DFT results

With r2SCAN0, we obtain for ZnLa4HgSe8 (I-4) (+2% biaxial strain in the (001) plane) a calculated VBM–CBM gap of 3.2 eV. With MACE-MPA-0+D3(BJ) (machine-learned potential), we obtain for Y2Sc4InN7 (I4mm, #107) a formation enthalpy of -1.7 eV/atom. Calculations on Sc5InN6 (P4/mmm) with PET-OMat-S+D3(BJ) (machine-learned potential) yield a B0 of 197 GPa. Calculations on RuCuAl4 (Cmmm, #65) (ε_biax = +2% in the (100) plane) with PET-MAD-S 1.6 (machine-learned potential) yield a volume of 14 Å3/atom. With TPSS, we obtain for CoPt2NiSi4 (Pm, #6) ((010) biaxial strain, ε∥ = -3%, ε⊥ = 0) a calculated VBM–CBM gap of 0.0 eV. Calculations on D03 TaW3 with PET-OMat-S (machine-learned potential) (remark: without LO-TO splitting) yield a maximum zone-center phonon frequency (no LO-TO splitting) of 195 1/cm. With DFT (PBEsol), we obtain for Zn2Sc3AlO8 (R-3m, #166) a length of lattice vector a of 6.101 angstrom, a c lattice constant of 14.63 angstrom, a calculated density of 4.444 g/cm3, a ⟨dNN⟩ of 1.985 angstrom, a minimum first-shell coordination distance d_min of Al of 1.965 angstrom and a longest Al bond length in the first coordination shell of 1.965 angstrom. With LAK, we obtain for ScZn2Se3F (P-6m2, #187) a calculated minimum direct band gap of 1.793 eV. Calculations on cubic niobium carbide with DFT (r2SCAN) yield a density of states within about 0.2 eV of the Fermi energy of 0.356 states/eV per atom and an average vF of 8.420 10⁵ m/s. Calculations on In4O4SeS (P-6m2, #187) (ε_biax = +1% in the (0001) plane) with AM05 yield a strain energy of 1.757 meV per atom and a mean in-plane stress (negative in compression) of 1.796 GPa. With DFT (PBE), we obtain for C14 ScMn2 (P63/mmc, #194) a density of states within about 0.4 eV of the Fermi energy of 1.150 states/eV per atom. Calculations on Cu2InGaO4 (P-3m1, #164) with DFT (PBE) yield a c33 of 367.7 GPa, a c44 of 23.07 GPa, a Poisson's ratio (Hill) of 0.355, a polycrystalline longitudinal sound velocity of 5.528 km s⁻¹, a S-wave velocity of the polycrystalline material of 2.620 km s⁻¹ and a Debye temperature from elastic constants of 374.6 K. Calculations on SnMoS4 (P-6m2, #187) (ε_[0001] = +1.5%, uniaxial) with DFT (LDA) yield a minimum optical phonon frequency ω_min at the Γ point (imaginary modes negative) of 30.12 1/cm. With MACE-MPA-0 (machine-learned potential), we obtain for GeSiO4 (C2, #5) (ε_biax = +2.4% in the (001) plane) a volume of 17 Å3/atom. With HSE06@PBE, we obtain for a 2D form of In6TeS5 (uniaxial strain εxx = +1.5%, x ∥ shortest lattice vector) a calculated minimum direct band gap of 2.689 eV. Calculations on KLaZr2O6 (Amm2, #38) with SevenNet-l3i5 (machine-learned potential) yield a minimum optical phonon frequency ω_min at the Γ point (imaginary modes negative) of -35.07 1/cm. With DFT (r2SCAN), we obtain for RuPt (P4/mmm, #123) (ε_biax = +1.6% in the (001) plane) a volume of 15 Å3/atom. With mBJ, we obtain for Sn3GeO4 (C2/m) (+3% uniaxial strain along [001]) a calculated VBM–CBM gap of 0.7 eV. Calculations on Si4CGe3 (Amm2, #38) (ε_[010] = +0.8%, uniaxial) with PBE+D3(BJ) yield a strain energy of 0.639 meV per atom and a uniaxial stress (tension positive) of 1.317 GPa. With DFT (PBE), we obtain for BaYAgCuO5 (P4mm, #99) (ε_biax = -1% in the (001) plane) a perpendicular strain ε⊥ along the (001) normal of 1.335 %. With PET-OMAD-S (machine-learned potential), we obtain for GaAlO3 (R-3, #148) (ε_[0001] = +2.4%, uniaxial) a strain energy of 5.232 meV per atom and a uniaxial stress (tension positive) of 7.609 GPa. Calculations on Ni2AuSn (Cmcm, #63) (ε_biax = +2.4% in the (001) plane) with DFT (PBEsol) yield a volume of 15 Å3/atom. With rVV10, we obtain for hcp aluminum (ε_biax = +0.5% in the (0001) plane) (remark: without LO-TO splitting) a maximum zone-center phonon frequency (no LO-TO splitting) of 310 1/cm. With DFT (PBEsol), we obtain for HfVB2 (Pmn21) a density of states within about 0.2 eV of the Fermi energy of 0.414 states/eV per atom.